Simulation summary

harmonic transition-state theory on rev-vdW-DF2 run on cyclo[C(O)CH2CHCHCHCHCHCH]_ad + O_ad → cyclo[C(O)CHCHCHCHCHCHCH]_ad + OH_ad on the (111) surface of Cu (remark: this method missed its lab check on barriers) finished: log10(kf/s⁻¹) at 200 °C, per site at unit coverages = 6.8, log10(kf/s⁻¹) at 300 °C, per site at unit coverages = 7.9, log10(kf/s⁻¹) at 400 °C, per site at unit coverages = 8.7, common logarithm of the rate constant of the back reaction in s⁻¹ per site, at 300 °C and unit coverages = 4.0
DFT (r2SCAN) run on alpha-quartz SiO2 (P3221), B on Si's site next to S on O's site, charge +2, C1 symmetry, local vibrational mode: the 2nd highest of 2, mainly a stretch of O-B (remark: its lab check passed, but had no case like this; may lie within the host's longitudinal optical band) finished: harmonic vibrational frequency shift on substituting ¹⁰B for the defect's ¹¹B = 10.3 1/cm
PBE0-D3(BJ)//ωB97X-D3(BJ) run on gas-phase dissociative ionization e⁻ + InMeCl → InMe⁺ + Cl + 2 e⁻ (remark: not checked against measurements) finished: thermochemical reaction threshold ΔE(0 K) = 10.13 eV
hybrid DFT (HSE06) run on near-interface Ge dangling-bond defect backed by one Ge and two O in GeO2 on Ge(001) (model 2), 1.2 Å from interface 1 on the amorphous GeO2 side, EF at the valence-band top of Ge, relative to molecular H2 (remark: one site in one model; not checked against measurements) finished: formation energy in charge state +1, referenced to the H-passivated site = 0.35 eV, formation energy in charge state 0, referenced to the H-passivated site = 0.96 eV, formation energy in charge state -1, referenced to the H-passivated site = 1.34 eV
DFT-PBEsol run on Σ61 (11 1 0)[001] symmetric tilt grain boundary in bcc Ta (remark: not checked against measurements) finished: separation energy = 4.73 J m-2
r²SCAN on r²SCAN+rVV10 geometries run on unsupported 8-cation-layer HfO2 (110) slab cleaved from the monoclinic P21/c phase, surface cell: 2 × 1, adsorbates: none (remark: not checked against measurements) finished: specific surface energy (mean of both faces) = 1.66 J m-2, energy with respect to the bulk monoclinic (P21/c) phase = 491.1 meV per cation, absolute value of the vacuum-level discontinuity across the film = 0.00 eV
HSE06 ΔSCF run on HfO2-covered, gallium-terminated GaAs(001), O atom (bonded to 3 Hf at 2.02 to 2.52 Å; 1.5 Å into the amorphous HfO2 from the interface) in a stack (remark: atoms' shifts narrowly missed their lab check; one small model of the interface) finished: ΔEB(O 1s) referenced to the average line position inside the a-HfO2 layer = -0.26 eV
harmonic transition-state theory on RPBE//rev-vdW-DF2 run on the reaction (EtCp)* + O* → cyclo[C(CHCH3)CHCHCHCH]* + OH* on Ir(211) finished: log10(kf/s⁻¹) at 200 °C, per site at unit coverages = -5.0, log10(kf/s⁻¹) at 300 °C, per site at unit coverages = -1.8, log10(kf/s⁻¹) at 400 °C, per site at unit coverages = 0.3, common logarithm of the rate constant of the back reaction in s⁻¹ per site, at 300 °C and unit coverages = -1.5
PBE0-D3(BJ) on r²SCAN+rVV10 geometries run on HfAl2O5 in the amorphous state, reaction Hf-O + HF → Hf-F + H-O of one molecule with one Hf-O bond, lowest of all such bonds tested (remark: the same calculation in r2SCAN+rVV10 missed its lab check on reaction energies; a learned potential made the glass; the search is unsure in glasses with a metal; the attacked bond doesn't fully break) finished: ΔE_rxn (vs. free molecule + empty glass, negative = favourable) = -1.33 eV
DFT (LDA) run on P21/c HfO2 with 12.5% of the cations replaced by Gd, charge-balanced by O vacancies at 3.12% site concentration, stress-free, Hf28Gd4O62 SQS supercell, one configuration (remark: not checked against measurements; 4f levels left out) finished: calculated band gap (counting any defect levels) = 3.69 eV
B2GP-PLYP-D3(BJ)//ωB97X-D3(BJ) run on AsF + Cl channel of gas-phase AsFCl dissociation (remark: not checked against measurements) finished: bond dissociation energy at 0 K = 3.24 eV
r²SCAN with semicore states run on melt-quenched amorphous InGaZnO4 (quench rate 3 K/ps), Zn atom (bonded to 4 O at 1.87 to 2.14 Å), quenched structure 4, no defects (remark: such values missed their lab check; a learned potential made the glass) finished: electric quadrupole interaction constant C_Q(⁶⁷Zn) = -26.0 MHz
harmonic transition-state theory on rev-vdW-DF2 run on the reaction Ru(hfac)* → Ru* + hfac* on Ru(0001), hfac: hexafluoroacetylacetonate (remark: this method missed its lab check on barriers; an earlier saddle may be higher) finished: log10(kf/s⁻¹) at 200 °C = 10.6, log10(kf/s⁻¹) at 300 °C = 11.0, log10(kf/s⁻¹) at 400 °C = 11.3, common logarithm of the rate constant of the back reaction in s⁻¹ per site, at 300 °C and unit coverages = 9.4
r²SCAN+rVV10 run on epitaxial Pb film lattice-matched in plane to the bare TaC(100) substrate, 3 monolayers finished: vacuum level relative to the Fermi level = 3.94 eV, d_min(first layer–Ta_sub) = 3.19 angstrom, Bader charge q per atom, first atomic layer = -0.01 e, unsigned Hirshfeld spin moment per atom in the outermost layer = 0.00 μ_B
r²SCAN+rVV10 run on a free-standing (10-10) film of 6 cation layers cut from wurtzite (P63mc) ZnO, 2×1 cell, with 3 HF taken up on each face per 34 Å² cell (remark: not checked against measurements) finished: surface stress component parallel to the 6.46 Å lattice vector (positive = tensile) = 0.38 N/m, surface stress ⊥ 6.46 Å cell edge (+ tensile, − compressive) = -0.46 N/m, shear surface stress along the 6.46 Å cell edge (absolute value) = 0.04 N/m
hybrid DFT (HSE06) run on GaAs, B_As center, charge state -2 finished: nearest-neighbor B–Ga distance (4 Ga atoms) = 2.09 angstrom, k_stretch(B–Ga) for the 4 nearest Ga atoms = 7.7 eV/Å²